Calculated properties

* FePd2Au (110) surface [#123], 5.9-Å-thick slab: rMS-RPBEl (remark: doubtful: it includes the strain energy of another functional's geometry) surface energy σ 1.51 J/m^2
* Pb2SnSeTe2 (11-20) surface [#156], 4.4-Å-thick slab: r2SCAN conduction band minimum below the vacuum level 3.44 eV
* Ga2Al [#123], neutral Ga-on-Al antisite, supercell of 54 atoms: LDA near-Fermi-level density of states (DOS, window half-width ≈ 0.4 eV) 0.379 states/eV per atom
* LaInPo2 [#38]: HSE12 calculated widest band gap in the vicinity of the Fermi level 0.469 eV, calculated electronic gap between occupied and empty levels 0.469 eV
* Pd4Ni5 [I4/mmm], neutral Ni vacancy (next to 8 Ni and 4 Pd), 27-atom cell: PBEsol (remark: doubtful) total magnetization of the cell 14.72 μ_B
* FePd4 (110) surface [#87], 12.9-Å-thick slab: PBEsol surface energy σ 2.07 J/m^2
* Na2CdTiO4 (100) surface [#82], 7.6-Å-thick slab: HSE06 calculated Eg^dir 3.695 eV
* Tc2P3 [#12], neutral Tc vacancy defect (6-fold site), supercell of 30 atoms: PBEsol near-Fermi-level density of states (DOS, window half-width ≈ 0.4 eV) 0.367 states/eV per atom
* Sr4CaCdN2Bi2 [#123]: SevenNet-l3i5 (machine-learned potential) C44 27.41 GPa, ν_VRH 0.269, speed of sound (longitudinal, polycrystalline) 3.673 km s⁻¹, speed of sound (shear waves, polycrystal) 2.065 km s⁻¹, Debye characteristic temperature from elastic data 227.8 K
* ZrTiSn (100) surface [#129], 9.9-Å-thick slab: PET-OMAD-S (machine-learned potential) surface energy σ 1.86 J/m^2
* zinc-blende beryllium selenide [#216], Ir at the Be position, 1 of 27 replaced: HISS calculated electronic gap between occupied and empty levels 1.899 eV, total magnetization of the cell 3 μ_B, largest local magnetic moment (spin contribution) 1.687 μ_B
* SrScSb [I4/mmm], Hf substituting for Sc, 1 in 10: optB86b-vdW near-Fermi-level density of states (DOS, window half-width ≈ 0.4 eV) 1.109 states/eV per atom